Lu12 Mg3 Ni2 in No. 139 by DFT (r2SCAN) => calculated band-gap energy 0.00 eV
In1 Pt2 Sm2 in No. 127 by DFT (PBE) (remark: 4f moments left out) => magnetization M 0.00 μB per atom
Mn3AsSe2 in Immm by DFT (r2SCAN) => volume per atom 19.2 A^3/atom
ReMn3H6 in R-3m by r2SCAN+rVV10 => volume per atom 8.0 A^3/atom
Au1 Ca2 H3 in No. 164 by DFT (r2SCAN) => formation energy per atom -0.56 eV atom⁻¹
Bi1 S1 Sm1 in No. 129 by r2SCAN+rVV10 (remark: 4f levels left out) => calculated band-gap energy 0.00 eV
CsLaCl3 in Pm-3m by DFT (r2SCAN) => magnetization M 0.06 μB per atom
Bi2 I1 K1 O3 in No. 183 by r2SCAN+rVV10 => volume per atom 31.0 A^3/atom
Ge11 Mg2 O30 Pb6 in No. 143 by r2SCAN+rVV10 => volume per atom 12.8 A^3/atom
Hg1 N1 Ti3 in No. 221 by DFT (r2SCAN) (remark: the magnetic order is undecided) => largest site-resolved magnetic moment 0.32 μB, μ_0M_s 0.23 T, absolute spin polarisation at the Fermi level 17 %, energy advantage of parallel spin alignment over the best alternative arrangement 2.5 meV per magnetic atom
Au1 In1 S2 in No. 166 by r2SCAN+rVV10 => formation energy per atom -0.51 eV atom⁻¹
Ho1 Ir2 in No. 227 by DFT (PBE) (remark: 4f moments left out) => magnetization M 0.00 μB per atom [experiment: saturation moment per atom 2.5 μB (MgCu2 type, 0 K)]
ordered Cs0.5K0.5CaF3 in No. 123 by r2SCAN0 => volume per atom 17.6 A^3/atom
Al1 K1 S2 in No. 15 by HSEsol => calculated min. direct gap 4.48 eV, density 2.06 g cm⁻³
N2 Pa1 Sr2 in No. 164 by vdW-DF-cx => density 6.66 g cm⁻³, density of states at the Fermi energy 0.806 per eV per atom
As1 Mo1 Ti1 in No. 189 by DFT (r2SCAN) => density 7.82 g cm⁻³, energy relative to competing phases 40 meV/atom, cohesive energy (E_coh) 5.06 eV atom⁻¹, density of states at the Fermi energy 0.35 per eV per atom